| crystal | symmetry | system | method | remark | rigid ΔW_sep per C atom (doped minus pure crystal) [eV] | ideal cleavage strength (rigid separation, estimated at the opening where the r2SCAN stress peaks) [GPa] | relative change in maximum cleavage stress with respect to the pristine crystal, estimated at the separation where the r²SCAN traction peaks [%] |
|---|---|---|---|---|---|---|---|
| Rh | Fm-3m | cleavage fracture along a (111) sheet of C_i defects, 4.0 C per nm² or 1 per 4 primitive cells of the plane, neutral cell, cut between atomic planes 2.19 Å apart | RPBE on rescaled r2SCAN geometries | not checked against measurements; may be of another magnetic state | -0.23 | 31.2 | 4.6 |